Computed values

B3LYP-D4/C-PCM run on first intermediate in the aqueous cleavage of the Si-O bond of Si(NH2)(OH)2-OSiH3 (a cluster model of silicon oxynitride) by HF, 3 further explicit waters, etchant at 1 mol/L, associative path; at this point: adduct finished: Si–O distance to the leaving group = 1.658 Å, length of the new Si-F bond = 1.714 Å, new bond–leaving group bond angle = 93 deg
ωB97X-D3(BJ) run on pre-reaction complex of the gas-phase reaction Si(CH₃)₃(OCH₃) + Si(OH)(OSiH₃)₃ → Si(OH)(CH₃)₃ + Si(OCH₃)(OSiH₃)₃, singlet; second reactant: a molecular model of a lone silanol; surface modeled: silica finished: Si-O distance (shorter bond that the reaction breaks) = 1.62 Å, Si-O Mayer bond order (shorter bond that the reaction breaks) = 1.37, Si-O distance (longer bond that the reaction breaks) = 1.68 Å, Si-O Mayer bond order (longer bond that the reaction breaks) = 0.98, Si···O separation for the shorter bond made in the reaction = 3.52 Å, Si-O Mayer index, shorter of the reaction's new bonds = 0.00
ωB97X-D3(BJ) run on encounter complex of Si(CH₃)₃(OCH₃) and Si(NH₂)(OSiH₃)₃ on the gas-phase pathway to Si(CH₃)₃(NHSi(OSiH₃)₃) and CH₃OH, singlet; second reactant: a molecular model of an amino group on oxide; surface modeled: silicon oxynitride finished: d(Si–O) for the bond broken by the reaction = 1.67 Å, bond order (Mayer) of the Si–O bond broken on going from reactants to products = 1.00, d(H–N) for the bond broken by the reaction = 1.01 Å, bond order (Mayer) of the H–N bond broken on going from reactants to products = 0.92, Si–N distance (bond formed in the reaction) = 4.13 Å, MBO of the Si–N bond that forms in the reaction = 0.00
B3LYP-D4/C-PCM run on first intermediate along the pathway for aqueous Si–O cleavage by H₂SO₄ in SiO₂ modeled as the SiF₃-OSiH₃ cluster, 3 further explicit waters, etchant at 1 mol/L, its parts already together, associative path; at this point: adduct finished: Si–O distance to the leaving group = 1.661 Å
B3LYP-D4/C-PCM run on the fourth transition state in the aqueous cleavage of the Si-O bond of SiF3-OSiH3 (a cluster model of SiO2) by water (helped by NH3), 3 further explicit waters, etchant at 1 mol/L, associative path; at this point: 3 H transfers finished: Si–O distance to the leaving group = 1.807 Å, abs(ν_imag) = 474 1/cm
B3LYP-D4/C-PCM run on second intermediate in the aqueous cleavage of the Si-O bond of Si(OH)3-OC2H5 (a cluster model of deposited SiO2) by HF2⁻, 3 further explicit waters, etchant at 1 mol/L, associative path; at this point: adduct finished: Si–O distance to the leaving group = 1.873 Å, length of the new Si-F bond = 1.703 Å, new bond–leaving group bond angle = 179 deg
B3LYP-D4/C-PCM run on fourth intermediate in the aqueous cleavage of the Si-O bond of Si(OH)F2-OSiH3 (a cluster model of SiO2) by F⁻, 6 further explicit waters, etchant at 1 mol/L, associative path; at this point: adduct finished: Si–O distance to the leaving group = 1.986 Å
B3LYP-D4/C-PCM run on second intermediate in the aqueous cleavage of the Si-O bond of Si(OH)2-O in the ring Si(OH)2O(SiH2O)2 (a cluster model of strained SiO2) by water (helped by H3PO4), 3 further explicit waters, etchant at 1 mol/L, associative path; at this point: adduct finished: Si–O distance to the leaving group = 1.665 Å
B3LYP-D4/C-PCM run on second transition state in the aqueous cleavage of the Si-O bond of Si(CH2Cl)(OH)2-OSiH3 (a cluster model of a low-k film or a silane's monolayer) by HF2⁻, 3 further explicit waters, etchant at 1 mol/L, associative path; at this point: Si-O breaks and H transfer finished: Si–O distance to the leaving group = 2.196 Å, abs(ν_imag) = 99 1/cm
B3LYP-D4/C-PCM run on second transition state in the aqueous cleavage of the Si-O bond of SiF3-OSO2OH (a cluster model of SiO2 in sulfuric acid) by HF2⁻, 3 further explicit waters, etchant at 1 mol/L, associative path; at this point: Si-O forms finished: Si–O distance to the leaving group = 1.724 Å, abs(ν_imag) = 54 1/cm, Si···O distance for the bond being formed = 2.791 Å, forming bond–leaving group bond angle = 74 deg
B3LYP-D4/C-PCM run on aqueous SiF2-O in the ring SiF2O(SiH2O)4, before any attack on the bond shown by the dash finished: Si–O distance to the leaving group = 1.596 Å
ωB97X-D3(BJ) run on ligand redistribution Si(OCH₃)₄(g) + BH₃(g) → SiH(OCH₃)₃(g) + BH₂OCH₃(g) finished: Si–O interatomic distance for the bond that reacts in the first reactant = 1.63 Å, BO_Mayer(Si–O) of the reacting bond in reactant 1 = 1.21, Hirshfeld stockholder charge of the first reactant's silicon atom = 0.55 e, length of the boron–hydrogen bond that reacts in the second reactant = 1.20 Å, Mayer bond order of the second reactant's reacting boron–hydrogen bond = 0.98, boron partial charge in reactant 2 (Hirshfeld scheme) = 0.18 e